Simulation summary

compound, space group, system, theory, remark, result
CuAl2 (copper dialuminide), I4/mcm, "randomly placed interstitial B atoms, 11.9 for every 100 atomic sites of the perfect crystal", r2SCAN on PBEsol geometries, the interstitials may not be on their most stable site, estimated relative weight of Cu states in the Fermi-level PDOS 50 %; estimated relative weight of Al states in the Fermi-level PDOS 36 %; estimated relative weight of B states in the Fermi-level PDOS 14 %
HCOOH* → CHOH* + O* on Ru(10-15) at a DMBD precoverage of 1.2 nm⁻², -, "1.69 nm² cell, dmbd: 2,3-dimethylbutadiene", harmonic transition-state theory on optB88-vdW//rev-vdW-DF2, the same calculation in rev-vdW-DF2 missed its lab check on clean surfaces' barriers, log10 of the backward rate constant in site⁻¹ s⁻¹ at 300 °C and unit coverages -0.2
"Bi-substituted In2O3 (Ia-3, 1.56% of In atoms replaced, dopant density 4.8×10²⁰ cm⁻³)", -, "uncharged dopants in a regular array, each next to 6 oxygen atoms, r2SCAN lattice as before doping, point symmetry -3 at the dopant, SOC ignored", LAK on r2SCAN geometries, not checked against measurements, calculated forbidden energy gap of the dopant-free host 1.917 eV
ZrSi2 (zirconium disilicide), Cmcm, "(100) surface plane, C49 structure, axes c < a < b, 16.6 Å slab, relaxed in the 1×1 cell, a cut that shares one atomic plane's atoms between the two sides, with 1 Zr and 1 Si per cell outermost on one side and 1 Zr and 3 Si per cell on the other, on the side cut with 1 Zr and 1 Si per cell outermost, for the outermost Si atom", r2SCAN meta-GGA, r2SCAN probably overstates the clean faces' magnetism, vertical shift from the bulk lattice site (positive towards the vacuum) -0.04 angstrom; in-plane displacement from the bulk position 1.85 angstrom; Bader effective charge Q -0.56 e; shortest Si-Si interatomic distance 2.265 angstrom; on-site magnetic moment m 0.00 μB
AlOs, Pm-3m, "cadmium diffusion by exchange with a vacancy, occupying the Al lattice site, associated with a missing Al atom", PBEsol on r2SCAN geometries, not checked against measurements; in the lowest pair an atom of Os has filled the Al vacancy and left its own site empty, binding energy of the solute–vacancy pair (positive values mean binding) 0.72 eV
monoclinic hafnium dioxide, -, "vacancy-tungsten pair (v_O–W_Hf), 4-fold Hf-coordinated O site, mean distance 2.20 Å, total magnetic moment 1 μB for q = +1 and 2 μB for q = 0", DD-r2SCAN, such values missed their lab check, "E(q = +1, Req of q = 0) − E(q = +1, Req of q = +1) 0.88 eV; Huang-Rhys parameter for charge state +1, from the relaxed geometry of charge state 0 20; effective phonon energy ħΩ in charge state +1, along the +1/0 configuration coordinate 36 meV; E(q = 0, Req of q = +1) − E(q = 0, Req of q = 0) 0.88 eV; Huang-Rhys parameter for charge state 0, from the relaxed geometry of charge state +1 21; effective phonon energy ħΩ in charge state 0, along the +1/0 configuration coordinate 35 meV"
In-Ga-O in the amorphous phase (In:Ga at. ratio 3:1), -, nearest metal to an H on metal at an O vacancy holding one H (charge +1), r2SCAN ΔSCF, "not checked against measurements; a learned potential made the glass; without the cell's charged background, about 0.2 eV higher per unit of positive charge; some sites include a lasting rearrangement of the glass", "In 3d XPS binding-energy shift from the element's average in the defect-free film (mean over 14 In-occupied sites) 0.14 eV; lowest In 3d binding energy shift among 14 In sites with respect to the In average in the defect-free film -0.14 eV; ΔBE(In 3d) relative to the In mean in the defect-free film (max of 14 In sites) 0.40 eV; ΔEB(In 3d) averaged over the 3 sites with a first coordination shell of 4 O and 1 H, measured from the mean In value in the film without defects 0.23 eV; ΔEB(In 3d) averaged over the 10 sites with a first coordination shell of 5 O and 1 H, measured from the mean In value in the film without defects 0.09 eV"
Mg at the Σ9 (114)[1-10] symmetric tilt grain boundary in fcc Ir, -, "substituting for Ir, 0.8 solute atoms per nm²", r2SCAN meta-GGA, a lower structure may exist, closest Mg-Ir approach 2.70 angstrom; Bader-analysis charge state of the magnesium solute (negative = electrons gained) 1.66 e; normal expansion relative to the clean grain boundary 0.00 angstrom
Ga-Zn-O in the amorphous phase (Ga:Zn at. ratio 5:1), -, "O atom (bonded to 2 Ga and 1 Zn; 3.57 Å from the defect) at an O vacancy holding two H (charge +2; as one H on metal and a hydroxyl; the missing O was bonded to 3 Ga; nearest metals Ga at 1.9 Å, Ga at 2.0 Å, Ga at 2.1 Å, Zn at 3.0 Å and Ga at 3.1 Å)", r2SCAN meta-GGA, such values missed their lab check; a learned potential made the glass, C_Q(¹⁷O) 5.76 MHz; EFG asymmetry parameter η 0.28
P vacancy with added H near the interface of pseudomorphic In0.5Ga0.5As on InP(001), -, at a depth of 2.3 Å in the InP from interface 1, HSE06 hybrid DFT, one site in one model, "total spin magnetic moment (q = 0) 0.00 μB; shortest bond length of the H atom, to In, charge state 0 1.911 angstrom; IAO partial charge on H (charge state 0) -0.17 e"
argutite (germanium oxide), -, "substitutional cadmium on the germanium site (Cd_Ge), charge -1, spin 1/2, about D2h symmetry, nucleus: Ge with 6 O at 1.79 to 1.93 Å, 3.48 Å from the atom with the most spin, mean of 4 alike", PBEsol on HSE06 geometries, the isotropic part lacks core polarization, a_iso(⁷³Ge) 0.58 MHz; anisotropic ⁷³Ge hyperfine coupling constant b (A∥ = a + 2b) -0.03 MHz
glassy InGaZnO4, -, "reaction Zn-O + NH3 → Zn-NH2 + H-O of one molecule with one Zn-O bond, at one 1.95 Å bond picked for a low transition state and for a low product, with the attacked Zn bonded to 4 O, and the leaving O to 2 Zn, 1 Ga and 1 In at angles of 90°, 104° and 157° to the bond", transition-state theory on r2SCAN+rVV10, "not checked against measurements; a learned potential made the glass; other bonds change too; may be several orders of magnitude too high; the search is unsure in glasses with a metal; rough, as the saddle's unstable mode wasn't resolved; the attacked bond doesn't fully break; a higher saddle may lie on the way; no tunnelling or back reaction", common logarithm of the rate per bond in s⁻¹ at sorption equilibrium with 1 bar of gas at 25 °C -0.6
cubic boron monoarsenide, -, "Cu substituting for B, most favourable atomic arrangement for each defect charge", HSE06 hybrid DFT, the spin is unsure; not checked against measurements, "thermodynamic transition level ε(0/-1) relative to the valence band maximum at a hydrostatic volumetric strain of -1.5% 0.436 eV; thermodynamic transition level ε(0/-1) relative to the valence band maximum at a hydrostatic volumetric strain of +1.5% 0.437 eV; thermodynamic transition level 0/-1 above the valence band edge for -2% biaxial strain on (001), in the most stable defect orientation 0.424 eV; thermodynamic transition level 0/-1 above the valence band edge for +2% biaxial strain on (001), in the most stable defect orientation 0.174 eV; ε(0/-1) − E_VBM for the lowest-energy orientation under [110] uniaxial stress at +1% strain 0.416 eV"
solid Ni(hfac)2(MeCN)2, -, "molecular crystal, space group Cmce, 2 formula units per primitive cell", rev-vdW-DF2, this method missed its lab check on differences between like compounds; this functional's sublimation energies depend on the pseudopotentials, sublimation energy at 0 K without ZPE 173.0 kJ mol⁻¹; Δ_subH at 298 K (approximated by static Δ_subE − 2RT) 168.0 kJ mol⁻¹; crystal dissociation energy into unrelaxed monomers 179.0 kJ mol⁻¹; ΔE_intra (crystal conformation → relaxed gas-phase conformation) -6.1 kJ mol⁻¹
P transport along the Σ5 (001) twist grain boundary in fcc Rh, -, -, RPBE, the same calculation in r2SCAN missed its lab check, E_segr vs the solute in its ground-state site in bulk Rh (<0 = bound) -1.29 eV
wurtzite GaN, P63mc, "Ge on Ga's site next to interstitial N, charge +1, C1 but nearly Cs symmetry", RPBE at r2SCAN's lattice, -, N-N bond distance at the defect site 1.342 angstrom